Crystal & Space group & Functional & Plasma frequency ωp [eV] & r.m.s. Fermi speed [×10⁵ m/s] & Electrical resistivity times electron MFP [×10⁻¹⁶ Ω m²] & Smallest principal plasma frequency [eV] & Largest principal plasma frequency [eV] & ρ0λ along the best axis [×10⁻¹⁶ Ω m²] \\
\hline
Ti2AgN & R-3m, #166 & r2SCAN & 2.62 & 3.89 & 29.8 & 2.00 & 2.88 & 23.8 \\
Sc4BBr3Cl2 & C2/m, #12 & r2SCAN & 1.99 & 2.83 & 37.7 & 0.62 & 3.26 & 14.5 \\